Calculated properties

* trigonal ordered AuGa0.5Al0.5O2 [P-3m1]: DFT-r2SCAN shear modulus 68 GPa, Young's modulus 181 GPa
* MoO(AsO4) [P4/n]: r2SCAN+U shear modulus 41 GPa, Young's modulus 97 GPa
* monoclinic Zn7HfPO4N5 [Cc]: DFT-r2SCAN shear modulus 56 GPa, Young's modulus 148 GPa
* trigonal Sc2HgB3 [P-3m1]: DFT-r2SCAN shear modulus 63 GPa, Young's modulus 164 GPa
* hexagonal KSnAs [P63mc]: DFT-r2SCAN shear modulus 19 GPa, Young's modulus 46 GPa
* tetragonal ordered Na0.5Li0.5La3Co2ZnB2 [P4mm]: r2SCAN+rVV10 shear modulus 30 GPa, Young's modulus 73 GPa
* cubic Pa4Re7Ge6 [Im-3m]: DFT-r2SCAN shear modulus 97 GPa, Young's modulus 252 GPa
* monoclinic CsAgZrTe2S [P21/m]: r2SCAN+rVV10 shear modulus 20 GPa, Young's modulus 49 GPa